Calculated properties

According to r2SCAN, SrMnCoSi₂ (space group No. 123) has a net magnetic moment μ of 0.1 μB/atom.

According to r2SCAN, CaYCo₂O₆ (space group No. 44) has an enthalpy of formation of -2.3 eV/atom.

According to r2SCAN, Li₂YRh₃O₈ (space group No. 166) has an average volume per atom of 12 Å³ per atom.

Experiment gives NbC (Fm-3m) a density of 7.6 g/cm³ (given as specific gravity) and a cohesive energy of 384 kcal/mol. According to PBE, rock-salt NbC (space group Fm-3m) has a mass per unit volume of 7.72 g/cm³, a decomposition energy ΔE_d (compound minus competing phases) of 24 meV per atom, a cohesive energy (E_coh) of 7.97 eV/atom and a density of states at the Fermi energy of 0.37 per eV per atom.